{"compound": "Fe5O8", "space_group": "P-1", "method": "r2SCAN+U", "calculated density [g/cc]": 5.08, "E_compound − E_competing phases [meV per atom]": 77}
{"compound": "Rb2LaS2", "space_group": "R-3m", "method": "r2SCAN+rVV10", "calculated density [g/cc]": 3.21, "E_compound − E_competing phases [meV per atom]": 33, "E_coh per atom [eV atom⁻¹]": 4.13, "electronic density of states at the Fermi level N(E_F) [per eV per atom]": 0.45}